Computed values

- orthorhombic BaCaSi [Pnma], temperature: 300, carriers: electrons, doping: 19: DFT (r2SCAN) effective polar phonon frequency in energy units 25 meV, longitudinal (P-wave) modulus fed into AMSET 60 GPa
- orthorhombic ordered CuMg14In0.5Al0.5O16 [Cmmm], temperature: 300, carriers: electrons, doping: 19: DFT (r2SCAN) effective polar phonon frequency in energy units 78 meV, longitudinal (P-wave) modulus fed into AMSET 322 GPa